Computed values

[r2SCAN] YCuOSe (space group #129): elastic shear modulus = 39 GPa, E = 103 GPa
[r2SCAN] Sb₂O(SO₄)(TeO₃) (space group #2): elastic shear modulus = 19 GPa, E = 48 GPa
[r2SCAN+rVV10] Mg₃HgTe₄ (space group #121): elastic shear modulus = 13 GPa, E = 35 GPa
[r2SCAN+U] CsNiFeF6 (space group Imma): elastic shear modulus = 33 GPa, E = 84 GPa